First-principles data

Compound  System  Theory  Result
otherwise H-covered Si(001)-2×1, with its top two layers of Ge  reaction Cl* + H* → HCl(g) (recombinative desorption) at the two atoms of one dimer (Ge-Cl and Ge-H), 2.36 nm² cell  r2SCAN+rVV10  d(Cl–H) at the TS (bond formed) 1.42 Å; d(Ge–H) at the TS (bond cleaved) 2.09 Å; d(Ge–Cl) at the TS (bond cleaved) 2.63 Å; lower limit of the transition-state imaginary frequency 134 cm-1
otherwise H-covered Si(001)-2×1, with one Ga atom just under the site  reaction Cl* + H* → HCl(g) (recombinative desorption) at the two atoms of one dimer (Si-Cl and Si-H), 2.36 nm² cell  r2SCAN+rVV10  d(Cl–H) at the TS (bond formed) 1.45 Å; d(Si–H) at the TS (bond cleaved) 2.03 Å; d(Si–Cl) at the TS (bond cleaved) 2.47 Å; lower limit of the transition-state imaginary frequency 463 cm-1